When ordered Y3PtSe1.5S0.5 (C2/m, monoclinic) is calculated with r2SCAN meta-GGA, the average volume of yttrium atoms by Bader partitioning is 15.6 Å³, the average volume of platinum atoms by Bader partitioning is 35.0 Å³, the average volume of selenium atoms by Bader partitioning is 32.7 Å³ and the average volume of sulfur atoms by Bader partitioning is 28.5 Å³.
When Zn6Ba5 (Cmmm, orthorhombic) is calculated with r2SCAN meta-GGA, the average volume of barium atoms by Bader partitioning is 34.7 Å³ and the average volume of zinc atoms by Bader partitioning is 31.9 Å³.
When ordered TiIn0.8Al0.2 (P4/mmm, tetragonal) is calculated with r2SCAN meta-GGA, the average volume of titanium atoms by Bader partitioning is 13.8 Å³, the average volume of indium atoms by Bader partitioning is 24.1 Å³ and the average volume of aluminum atoms by Bader partitioning is 19.8 Å³.
We ran r2SCAN meta-GGA on Ba2La2Mg2TiWO12 (P-3m1) and found that its average volume of barium atoms by Bader partitioning is 20.6 Å³, its average volume of lanthanum atoms by Bader partitioning is 18.4 Å³, its average volume of magnesium atoms by Bader partitioning is 4.4 Å³, its average volume of titanium atoms by Bader partitioning is 6.4 Å³, its average volume of tungsten atoms by Bader partitioning is 8.3 Å³ and its average volume of oxygen atoms by Bader partitioning is 12.6 Å³.
When AuPS2 (Cm, monoclinic) is calculated with r2SCAN+rVV10, the average volume of gold atoms by Bader partitioning is 21.8 Å³, the average volume of phosphorus atoms by Bader partitioning is 12.4 Å³ and the average volume of sulfur atoms by Bader partitioning is 26.2 Å³.
We ran r2SCAN meta-GGA on La2Ni4Zn5 (Fmmm) and found that its average volume of lanthanum atoms by Bader partitioning is 21.9 Å³, its average volume of nickel atoms by Bader partitioning is 15.8 Å³ and its average volume of zinc atoms by Bader partitioning is 15.4 Å³.
When Ga3Au8 (Cmmm, orthorhombic) is calculated with r2SCAN meta-GGA, the average volume of gold atoms by Bader partitioning is 22.0 Å³ and the average volume of gallium atoms by Bader partitioning is 11.8 Å³.
We ran r2SCAN meta-GGA on AmCuRaS3 (Cmcm, orthorhombic) and found that its average volume of radium atoms by Bader partitioning is 30.1 Å³, its average volume of copper atoms by Bader partitioning is 13.5 Å³, its average volume of americium atoms by Bader partitioning is 19.8 Å³ and its average volume of sulfur atoms by Bader partitioning is 28.5 Å³.
When Zn8Ni4Sr (I4/mmm, tetragonal) is calculated with r2SCAN meta-GGA, the average volume of strontium atoms by Bader partitioning is 16.4 Å³, the average volume of nickel atoms by Bader partitioning is 13.8 Å³ and the average volume of zinc atoms by Bader partitioning is 14.2 Å³.
We ran r2SCAN meta-GGA on PtSr (Cmcm, orthorhombic) and found that its average volume of strontium atoms by Bader partitioning is 19.5 Å³ and its average volume of platinum atoms by Bader partitioning is 33.4 Å³.
We ran r2SCAN meta-GGA on Mn3WHf2 (R-3m, rhombohedral) and found that its average volume of hafnium atoms by Bader partitioning is 14.4 Å³, its average volume of tungsten atoms by Bader partitioning is 20.3 Å³ and its average volume of manganese atoms by Bader partitioning is 14.6 Å³.
We ran r2SCAN+rVV10 on GaPSe2S2 (P222, orthorhombic) and found that its average volume of gallium atoms by Bader partitioning is 13.4 Å³, its average volume of phosphorus atoms by Bader partitioning is 12.9 Å³, its average volume of selenium atoms by Bader partitioning is 34.7 Å³ and its average volume of sulfur atoms by Bader partitioning is 31.9 Å³.
When ScMnY2S6 (P2_1/c, monoclinic) is calculated with r2SCAN meta-GGA, the average volume of yttrium atoms by Bader partitioning is 14.4 Å³, the average volume of manganese atoms by Bader partitioning is 10.0 Å³, the average volume of scandium atoms by Bader partitioning is 9.9 Å³ and the average volume of sulfur atoms by Bader partitioning is 25.8 Å³.
When C8H6IN3 (Pna2_1, orthorhombic) is calculated with r2SCAN+rVV10, the average volume of carbon atoms by Bader partitioning is 10.7 Å³, the average volume of hydrogen atoms by Bader partitioning is 6.8 Å³, the average volume of nitrogen atoms by Bader partitioning is 12.4 Å³ and the average volume of iodine atoms by Bader partitioning is 44.6 Å³.
When PbGe2I6 (R-3m) is calculated with r2SCAN+rVV10, the average volume of lead atoms by Bader partitioning is 25.9 Å³, the average volume of germanium atoms by Bader partitioning is 19.6 Å³ and the average volume of iodine atoms by Bader partitioning is 45.4 Å³.
When SrZn2Br6 (C2/c) is calculated with r2SCAN+rVV10, the average volume of strontium atoms by Bader partitioning is 19.9 Å³, the average volume of zinc atoms by Bader partitioning is 13.9 Å³ and the average volume of bromine atoms by Bader partitioning is 39.4 Å³.
When ZnSr2F6 (P2_1/c, monoclinic) is calculated with r2SCAN meta-GGA, the average volume of strontium atoms by Bader partitioning is 16.4 Å³, the average volume of zinc atoms by Bader partitioning is 8.2 Å³ and the average volume of fluorine atoms by Bader partitioning is 15.3 Å³.
When Mg6RhPd2 (P-3m1) is calculated with r2SCAN meta-GGA, the average volume of magnesium atoms by Bader partitioning is 6.8 Å³, the average volume of rhodium atoms by Bader partitioning is 30.3 Å³ and the average volume of palladium atoms by Bader partitioning is 41.5 Å³.
When Al4Ni2HfY (Amm2, orthorhombic) is calculated with r2SCAN meta-GGA, the average volume of yttrium atoms by Bader partitioning is 14.8 Å³, the average volume of hafnium atoms by Bader partitioning is 16.4 Å³, the average volume of nickel atoms by Bader partitioning is 25.3 Å³ and the average volume of aluminum atoms by Bader partitioning is 12.2 Å³.
When DyLiS2 (R-3m, rhombohedral) is calculated with r2SCAN meta-GGA, the average volume of lithium atoms by Bader partitioning is 3.9 Å³, the average volume of dysprosium atoms by Bader partitioning is 15.2 Å³ and the average volume of sulfur atoms by Bader partitioning is 31.1 Å³.
We ran r2SCAN meta-GGA on V2Hf3Ge3 (P6_3/mcm, hexagonal) and found that its average volume of hafnium atoms by Bader partitioning is 16.0 Å³, its average volume of vanadium atoms by Bader partitioning is 11.8 Å³ and its average volume of germanium atoms by Bader partitioning is 21.1 Å³.
We ran r2SCAN meta-GGA on SrScPt2In (I-4m2) and found that its average volume of strontium atoms by Bader partitioning is 19.1 Å³, its average volume of scandium atoms by Bader partitioning is 11.9 Å³, its average volume of platinum atoms by Bader partitioning is 30.7 Å³ and its average volume of indium atoms by Bader partitioning is 22.0 Å³.
We ran r2SCAN meta-GGA on PdCu2Se4 (Imma, orthorhombic) and found that its average volume of copper atoms by Bader partitioning is 13.2 Å³, its average volume of palladium atoms by Bader partitioning is 15.4 Å³ and its average volume of selenium atoms by Bader partitioning is 24.2 Å³.
We ran r2SCAN+U on CeB2O4Cl (P-1, triclinic) and found that its average volume of cerium atoms by Bader partitioning is 17.7 Å³, its average volume of boron atoms by Bader partitioning is 1.5 Å³, its average volume of oxygen atoms by Bader partitioning is 14.1 Å³ and its average volume of chlorine atoms by Bader partitioning is 29.0 Å³.